At the r²SCAN level, LaScRh intermetallic (P4/nmm, No. 129) shows a computed band gap of 0.00 eV.

According to HSE, AcIn2PuTe4 (P2/m) has a computed band gap of 0.83 eV.

According to HSE, the silver rhodium titanium sulfide Ag$_2$Rh$_2$TiS$_6$ (C2/m, No. 12) has a computed band gap of 1.15 eV.

According to HSE, Pr$_4$O$_4$(PO$_4$)Cl (Pmn2$_1$, No. 31) (remark: 4f levels left out) has a computed band gap of 6.03 eV.

According to HSE, the barium strontium iron oxide Ba$_4$SrFe$_5$O$_{15}$ (P4/mmm, No. 123) has a computed band gap of 0.00 eV.

According to GW (G0W0@r²SCAN), the barium strontium sulfide BaSrS$_2$ (R-3m, No. 166) has a computed band gap of 3.99 eV.

According to r²SCAN, the niobium iron silicide Nb$_2$FeSi$_2$ (C2/m, No. 12) has a computed band gap of 0.00 eV.

At the HSE level, CdCoP$_2$O$_7$ (P1, No. 1) shows a computed band gap of 4.78 eV.

At the r²SCAN level, the potassium europium tantalum oxide K$_2$EuTa$_2$O$_7$ (I4/mmm, No. 139) shows a computed band gap of 0.00 eV.

At the HSE level, the copper magnesium tungsten oxide CuMg$_2$WO$_6$ (P2$_1$/c, No. 14) shows a computed band gap of 3.44 eV.

At the r²SCAN+rVV10 level, the thallium calcium indium bromide TlCaIn$_2$Br$_5$ (Cmc2$_1$, No. 36) shows a computed band gap of 2.18 eV.

At the HSE level, the europium silicide Eu$_2$Si (Pnma, No. 62) shows a computed band gap of 0.00 eV.